Calculated properties

Calculations on the adsorbate cyclo[CCHCHCHCHCH] on a TiN(100) slab with N and Ti both in the terminating layer with rev-vdW-DF2 yield a minimum bond length from adsorbed-species carbon to surface titanium of 2.18 angstrom and a longest C–C bond in the adsorbed species of 1.41 angstrom.

Calculations on BMe3 adsorbed on bare C54-TiSi2(001) (undissociated, 0.64 molecules/nm²) with r2SCAN+rVV10 (remark: the thin slab distorts; the surface is metastable, as it has a lower form; a bond of the surface opens) yield a min. d(C–Ti), adsorbate C to surface Ti of 2.45 angstrom, a min. d(B–Si), adsorbate B to surface Si of 2.15 angstrom, a largest Δr(B–C) upon adsorption of 0.070 angstrom and a largest Δr(C–H) upon adsorption of 0.026 angstrom.